DFT results

MS1 run on Sc3IrZn2 intermetallic (space group I4/mmm), I4/mmm site ordering, fraction of unlike pairs = 56% finished: DOS within ~0.4 eV of E_F = 0.537 states/eV per atom